First-principles data

At the r²SCAN+rVV10 level, tetragonal Nd2BiN [P4/nmm] shows a volumetric mass density of 8.19 g/cc, a decomposition energy (negative if stable) of 5 meV per atom and a density of states at the Fermi level of 0.12 per eV per atom.

According to the Bethe-Salpeter equation (on r²SCAN's bands), rhombohedral KNO3 [R3m] has an energy of the lowest singlet exciton relative to the lowest triplet of 414.4 meV, a Bethe-Salpeter binding energy E_b of the first singlet exciton of 4.483 eV and an E(first bright exciton) − E(S_1) of 3316 meV.

According to r2SCAN meta-GGA, LaYAl2O6 [R32] has a volumetric mass density of 5.95 g/cc, a decomposition energy (negative if stable) of 32 meV per atom and a cohesive energy per atom of 6.82 eV atom⁻¹.

At the HSE06 hybrid DFT level, K2PdF4 [C2/m] shows a calculated minimum direct band gap of 4.35 eV.